{"compound": "α-quartz SiO2", "space_group": "P3221", "system": "B on Si's site next to B on Si's site, charge -1, spin 1/2, about C1 symmetry, nucleus: O with 1 B at 1.43 Å and 1 Si at 1.59 Å, 2.39 Å from the atom with the most spin", "method": "r2SCAN on HSE06 geometries", "quadrupole coupling eQVzz/h of ¹⁷O [MHz]": -6.04, "net spin on the atom (in its Voronoi cell) [electrons]": 0.071}
{"compound": "monoclinic hafnium(IV) oxide", "system": "defect pair of nitrogen in an interstitial position and fluorine incorporated on the oxygen sublattice, charge +1, spin 1/2, on the O site with 3 Hf at a mean 2.08 Å, about C1 symmetry, nucleus: O with 1 N at 1.39 Å and 3 Hf at 2.16 to 2.31 Å, 1.39 Å from the atom with the most spin", "method": "r2SCAN on HSE06 geometries", "remark": "this charge is never the stable one", "quadrupole coupling eQVzz/h of ¹⁷O [MHz]": -9.81, "net spin on the atom (in its Voronoi cell) [electrons]": 0.175}